Calculated properties

| compound | symmetry | functional | remark | result |
|---|---|---|---|---|
| orthorhombic K2LiAlP2 | Ibam | r2SCAN with HSE06 band edges | - | p-type pinning energy E_pin(p) − E_VBM 0.00 eV; n-type Fermi-level limit below the conduction band edge 0.40 eV |
| rhombohedral ZnPtF6 | R-3 | r2SCAN with HSE06 band edges | only lower bounds | p-type pinning energy E_pin(p) − E_VBM -0.78 eV; n-type Fermi-level limit below the conduction band edge 0.46 eV |
| tetragonal Ba3InSe4Br | I4/mcm | r2SCAN+rVV10 with HSE06 band edges | only lower bounds | p-type pinning energy E_pin(p) − E_VBM 0.27 eV; n-type Fermi-level limit below the conduction band edge 1.13 eV |
| monoclinic Cu2CdSiTeSe3 | Cm | r2SCAN with HSE06 band edges | - | p-type pinning energy E_pin(p) − E_VBM 0.03 eV; n-type Fermi-level limit below the conduction band edge 0.61 eV |
| monoclinic Ba5SrO6 | C2/m | r2SCAN with HSE06 band edges | - | p-type pinning energy E_pin(p) − E_VBM 0.38 eV; n-type Fermi-level limit below the conduction band edge -0.53 eV |
| rhombohedral SbSiTe3 | R-3 | r2SCAN+rVV10 with HSE06 band edges | - | p-type pinning energy E_pin(p) − E_VBM -0.52 eV |
| Sr3ZnPtO6 | R-3c | r2SCAN with HSE06 band edges | only lower bounds | p-type pinning energy E_pin(p) − E_VBM -0.11 eV; n-type Fermi-level limit below the conduction band edge 1.97 eV |
| Li3AlF6 | Pna21 | r2SCAN with HSE06 band edges | only lower bounds | p-type pinning energy E_pin(p) − E_VBM 1.06 eV |
| Cu2MoO4 | Fddd | r2SCAN with HSE06 band edges | - | p-type pinning energy E_pin(p) − E_VBM -0.06 eV; n-type Fermi-level limit below the conduction band edge 1.25 eV |
| triclinic niobium pentoxide | P1 | r2SCAN with HSE06 band edges | - | p-type pinning energy E_pin(p) − E_VBM 1.51 eV |
| ilmenite-type CuVO3 | R-3 | r2SCAN with HSE06 band edges | - | p-type pinning energy E_pin(p) − E_VBM 0.40 eV; n-type Fermi-level limit below the conduction band edge 0.26 eV |
| Ge3Si13 | P1 | r2SCAN with HSE06 band edges | - | p-type pinning energy E_pin(p) − E_VBM -1.40 eV; n-type Fermi-level limit below the conduction band edge -1.15 eV |
| orthorhombic calcium magnesium silicide | Pnma | r2SCAN with HSE06 band edges | - | p-type pinning energy E_pin(p) − E_VBM -0.91 eV; n-type Fermi-level limit below the conduction band edge -0.67 eV |
| SnS2 | R-3m | r2SCAN+rVV10 with HSE06 band edges | - | p-type pinning energy E_pin(p) − E_VBM 1.22 eV |
| Ca2BiO2(AsO4) | Cmc21 | r2SCAN with HSE06 band edges | - | p-type pinning energy E_pin(p) − E_VBM 0.66 eV |
| tetragonal BeCN2 | I-4m2 | r2SCAN with HSE06 band edges | - | p-type pinning energy E_pin(p) − E_VBM 0.63 eV; n-type Fermi-level limit below the conduction band edge 1.51 eV |
| Mg2SnSiP4 | I-4 | r2SCAN with HSE06 band edges | - | p-type pinning energy E_pin(p) − E_VBM 0.75 eV; n-type Fermi-level limit below the conduction band edge 0.27 eV |
| Na2Cu4S3 | C2/m | r2SCAN with HSE06 band edges | only lower bounds | p-type pinning energy E_pin(p) − E_VBM -0.63 eV; n-type Fermi-level limit below the conduction band edge 0.68 eV |
| Ag2GaAlSe4 | I-4 | r2SCAN+rVV10 with HSE06 band edges | - | p-type pinning energy E_pin(p) − E_VBM -0.17 eV; n-type Fermi-level limit below the conduction band edge 0.67 eV |
| orthorhombic BaCaO2 | Pnma | r2SCAN with HSE06 band edges | only lower bounds | p-type pinning energy E_pin(p) − E_VBM 0.24 eV; n-type Fermi-level limit below the conduction band edge -0.12 eV |
| indium vanadate-V | - | r2SCAN with HSE06 band edges | - | p-type pinning energy E_pin(p) − E_VBM 1.70 eV; n-type Fermi-level limit below the conduction band edge -0.15 eV |
| cubic sodium thioarsenite | P2_13 | r2SCAN with HSE06 band edges | only lower bounds | p-type pinning energy E_pin(p) − E_VBM 0.16 eV; n-type Fermi-level limit below the conduction band edge 1.16 eV |
| orthorhombic Li6NBr3 | Ibca | r2SCAN with HSE06 band edges | - | p-type pinning energy E_pin(p) − E_VBM 1.85 eV; n-type Fermi-level limit below the conduction band edge -0.32 eV |
| monoclinic LaBi3Te6 | P2_1/m | r2SCAN+rVV10 with HSE06 band edges | - | p-type pinning energy E_pin(p) − E_VBM 0.10 eV; n-type Fermi-level limit below the conduction band edge 0.28 eV |